Simulation summary

| Compound | Symmetry | Method | Remark | Result |
|---|---|---|---|---|
| Ba3LaBiS6 | R-3c | r2SCAN+rVV10 | - | basal-plane hole effective mass 2.1 mₑ; hole mass parallel to the c-axis 0.84 mₑ |
| HfNb₂Au₆ | R3̄m | r2SCAN meta-GGA | - | Hf-5d N(EF) per eV per Hf atom 0.70; Nb-4d N(EF) per eV per Nb atom 0.75; Au-5d N(EF) per eV per Au atom 0.067 |
| Ba₅OS₄ | I4 | r2SCAN+rVV10 | - | S NQCC (absolute value) 1.94 MHz; maximum sulfur nuclear quadrupole resonance (NQR) frequency 0.986 MHz |
| Nb2Co2Ni | Immm | r2SCAN meta-GGA | - | Vzz(Nb) -1.78 ×10²¹ V/m²; EFG asymmetry parameter η at the Nb site 0.28; Nb NQCC (absolute value) 13.8 MHz; maximum niobium nuclear quadrupole resonance (NQR) frequency 2.28 MHz; Vzz(Co) -0.90 ×10²¹ V/m²; EFG asymmetry parameter η at the Co site 0.75 |
| Mg₃Ni₂PdIn₃ | P6̄2m | r2SCAN meta-GGA | - | calculated band gap 0.00 eV |
| LiInAl2Cl8 | P-3m1 | r2SCAN+rVV10 | - | ΔE_hull 49 meV per atom; atomization energy per atom 3.59 eV per atom; volumetric mass density 2.21 g/cc |
| Ti₄InSbN₂ | P6̄m2 | r2SCAN meta-GGA | - | mean atoms-in-molecules (AIM) basin volume for Ti 10.1 Å^3; mean atoms-in-molecules (AIM) basin volume for In 26.3 Å^3; mean atoms-in-molecules (AIM) basin volume for Sb 25.0 Å^3; mean atoms-in-molecules (AIM) basin volume for N 12.2 Å^3 |
| MgS₂O₆F₂ (magnesium fluorosulfate) | P3̄ | r2SCAN+rVV10 | - | elastic modulus c11 61.3 GPa; elastic modulus c12 -2.5 GPa; elastic modulus c13 15.5 GPa; elastic modulus c33 28.2 GPa; elastic modulus c44 17.0 GPa; elastic modulus c14 -6.6 GPa |
| Ba₇SiO₄(BO₃)₃Br | P6₃mc | r2SCAN meta-GGA | - | CBM effective mass 1.80 mₑ |
| V₂Mo₆Cr | P3̄m1 | r2SCAN meta-GGA | metallic, and in good metals electrons carry most of the heat | ratio of bulk to shear moduli (K/G) 2.37; vl 6.58 km s⁻¹; shear-wave speed cs 3.42 km s⁻¹; Debye velocity 3.83 km s⁻¹; Debye temp. 466 K; κ_min 1.2 W/m·K |
| Li₄TlInBi₂ | P4/mmm | r2SCAN meta-GGA | - | nearest-neighbour Li–Bi distance 3.07 Å; nearest-neighbour Li–In distance 3.07 Å; nearest-neighbour Li–Tl distance 3.09 Å |
| La2Ni2Ag | P4/mbm | r2SCAN meta-GGA | - | real part of the dielectric function at 633 nm -6.7; optical dielectric constant (imaginary part, 633 nm) 21 |